Simulation summary

Q: What does r2SCAN+U give for FeAgBaF7 (space group Cc, no. 9)?
A: The net moment is 0.00 μB per atom.

Task: estimate the DFT (r2SCAN) result for W4Gd2O15 (space group P-1, no. 2).
Answer: net moment 0.00 μB per atom

Task: estimate the DFT (r2SCAN) result for IrCuLa2O6 (space group P21/c, no. 14).
Answer: net moment 0.20 μB per atom

Q: What does DFT (r2SCAN) give for Cu2InF8 (space group I422)?
A: The net moment is 0.09 μB per atom.

Q: What does DFT (r2SCAN) give for TiRhIrAl (space group F-43m)?
A: The net moment is 0.21 μB per atom.

Q: What does DFT (r2SCAN) give for FeLaN3 (space group C2/m, no. 12)?
A: The net moment is 0.00 μB per atom.

Q: What does r2SCAN+rVV10 give for SnPaRb2Te4 (space group P2/m, no. 10)?
A: The net moment is 0.12 μB per atom.

Task: estimate the DFT (r2SCAN) result for Sr8CuGa2 (space group C2/m).
Answer: net moment 0.00 μB per atom

Task: estimate the r2SCAN+rVV10 result for GdTlSeS (space group R3m, no. 160).
Answer: net moment 0.00 μB per atom

Q: What does r2SCAN+rVV10 give for C15H14ClCuN3O6 (space group P-1, no. 2)?
A: The net moment is 0.00 μB per atom.

Q: What does r2SCAN+U give for Pb2CrTaO6 (space group Fm-3m)?
A: The net moment is 0.00 μB per atom.

Q: What does DFT (r2SCAN) give for MgCoIn2 (space group Cmcm)?
A: The net moment is 0.25 μB per atom.

Task: estimate the DFT (r2SCAN) result for WVTa6 (space group Cmmm, no. 65).
Answer: net moment 0.00 μB per atom

Task: estimate the DFT (r2SCAN) result for PuLiS2 (space group R-3m, no. 166).
Answer: net moment 1.25 μB per atom

Q: What does r2SCAN+U give for FeHf2F11 (space group Ibam)?
A: The net moment is 0.00 μB per atom.

Q: What does r2SCAN+U give for K2CuSe2O8 (space group P-1, no. 2)?
A: The net moment is 0.08 μB per atom.